First-principles data

Cu3La6Ni (Amm2), -0.5% uniaxial strain along [010]
functional: AM05
calculated VBM–CBM gap: 0.00 eV